Calculated properties

Crystal & System & Functional & Remark & Initial-state O 1s binding-energy shift (relative to its element's mean in the defect-free film) [eV] & Initial-state O 1s binding-energy shift (relative to the same atom without the defect) [eV] \\
\hline
amorphous InGaZnO$_{4}$ cooled from the melt at 270 K/ps & O atom (bonded to 1 Ga and 2 Zn; 2.70 Å from the defect) at an O vacancy (charge +2; the missing O was bonded to 1 In, 1 Ga and 1 Zn; nearest metals Zn at 2.0 Å, In at 2.3 Å, Ga at 2.5 Å, Zn at 3.1 Å and In at 3.3 Å) & DFT (r2SCAN) & not checked against measurements; a learned potential made the glass; without the cell's charged background, about 0.2 eV higher per unit of positive charge; with the core hole its sign may differ & -0.16 & 0.25 \\
amorphous 3:2:1 indium-gallium-zinc oxide & O atom (bonded to 1 In, 1 Ga and 1 Zn; 2.43 Å from the defect) at an O vacancy holding one H (charge +1; as H on metal; the missing O was bonded to 2 In and 1 Zn; nearest metals In at 1.9 Å, Zn at 2.3 Å, In at 2.6 Å, Ga at 2.9 Å and Ga at 3.3 Å) & DFT (r2SCAN) & not checked against measurements; a learned potential made the glass; includes a lasting rearrangement of the glass; without the cell's charged background, about 0.2 eV higher per unit of positive charge; with the core hole its sign may differ & -0.23 & 0.50 \\
amorphous 4:2:3 indium-gallium-zinc oxide & O atom (bonded to 2 In and 2 Zn; 2.54 Å from the defect) at an O vacancy holding one H (charge -1; as H on metal; the missing O was bonded to 1 In, 1 Ga and 1 Zn; nearest metals Ga at 1.4 Å, In at 1.8 Å, Zn at 2.2 Å, In at 3.2 Å and Zn at 3.3 Å) & DFT (r2SCAN) & not checked against measurements; a learned potential made the glass; it may ionize in a larger cell; metals trap two of the electrons, and in HSE06 such forms are almost never as stable as charge +1; without the cell's charged background, about 0.2 eV higher per unit of positive charge; with the core hole its sign may differ & -0.06 & -0.11 \\